Calculated properties

rev-vdW-DF2 run on bare buckled-dimer Si(100)-p(2×2) surface, band of the Hf-Cl stretch of Cl bonded to Hf (mixed with the motion of the slab's own bonds; the lower in wavenumber of 2 such; 2 modes per cell) at the reacting site before the step HfCl3* → HfCl2* + Cl* (earlier: HfCl4 dissociates at its bond to Cl), slab model with a cell area of 1.2 nm² (remark: not checked against measurements; less sure, as it couples to atoms that were held) finished: infrared intensity (per cell, field normal to the surface) = 3.0 km/mol
rev-vdW-DF2 run on α-cristobalite SiO2(101) with 4.9 single silanols per nm², band of the O-H stretch of weakly hydrogen-bonded OH bonded to Si (one mode per cell) at the reacting site before the step Y-O-H* + HfCl4 → Y-O-HfCl3* + HCl (earlier: YCp3 binds at O-H and loses Cp as CpH, then H2O replaces the grafted group's Cp with OH, releasing CpH (twice)), 1.6 nm² cell (remark: not checked against measurements; one OH had gained or lost an atom beforehand, which the equation doesn't show) finished: infrared intensity (per cell, field normal to the surface) = 13 km/mol
DFT-PBEsol run on β-Si3N4(0001) (NH2: 6.0 nm⁻², NH: 6.0 nm⁻²), band of the antisymmetric Si-N stretch of NH2 bonded to two Si (one mode per cell) at the reacting site before the step N-MoF5* + NH3 → N-MoF4(NH2)* + HF (earlier: MoF6 binds at N-H and loses F as HF; one surface proton had also moved), slab model with a cell area of 1.5 nm² (remark: not checked against measurements; less sure, as it couples to atoms that were held; rough, from few k-points) finished: infrared intensity (per cell, summed over both in-plane directions) = 200 km/mol
r²SCAN+rVV10 run on hydroxylated α-Al2O3(0001) slab bearing 15.3 bridging OH per square nanometer of surface, band of the antisymmetric Mo-O stretch of O bonded to two Al and Mo (mixed with the skeletal bend at Al bonded to six O; one mode per cell) at the reacting site before the step O-H* + (O)2MoF4* → (O)3MoF3* + HF (earlier: MoF6 binds at O-H and loses F as HF, then the grafted group loses F as HF to another O-H), slab model with a cell area of 1.4 nm² (remark: not checked against measurements; less sure, as it couples to atoms that were held) finished: infrared intensity (per cell, field normal to the surface) = 21 km/mol
r²SCAN+rVV10 run on bare Ru(0001), band of the antisymmetric Mo-Cl stretch of Cl bonded to Mo and Ru (one mode per cell) at the reacting site after the step MoCl4* → MoCl3* + Cl* (earlier: MoCl5 dissociates at its bond to Cl), 1.0 nm² cell (remark: not checked against measurements; the product may have lower forms) finished: infrared intensity (per cell, field normal to the surface) = 1.4 km/mol
rev-vdW-DF2 run on pristine Mo(110), band of the antisymmetric Mo-O stretch of O bonded to C and three Mo (mixed with the skeletal bend at Mo bonded to 10 Mo and O; one mode per cell) at the reacting site before the step OMe* + H* → MeOH (earlier: MeOH dissociates at a bond to H), slab model with a cell area of 1.1 nm² (remark: not checked against measurements) finished: infrared intensity (per cell, field normal to the surface) = 0.0 km/mol
r²SCAN+rVV10 run on amorphous InGaZnO4 surface model (OH coverage = 6.9 nm⁻²), band of the bend of OH bonded to two Zn (mixed with the bend of OH bonded to Ga; the higher in wavenumber of 2 such; one mode per cell) at the reacting site before the step O-SiH3* + H2O → O-SiH2(OH)* + H2 (earlier: SiH3(NiPr2) binds at O-H and loses NiPr2 as HNiPr2), slab model with a cell area of 1.2 nm² (remark: not checked against measurements; one small patch, and a learned potential made the glass) finished: infrared intensity (per cell, field normal to the surface) = 6.5 km/mol
rev-vdW-DF2 run on hydroxylated m-HfO2(-111) surface (OH coverage: 2.3 nm⁻² terminal, 2.3 nm⁻² bridging), band of the Mo-O stretch of O bonded to Mo (one mode per cell) at the reacting site after the step O-H* + MoF6 → O-MoF5* + HF, slab model with a cell area of 1.3 nm² (remark: not checked against measurements; other bonds also changed, which the equation doesn't show; the product may have lower forms) finished: infrared intensity (per cell, field normal to the surface) = 4.0 km/mol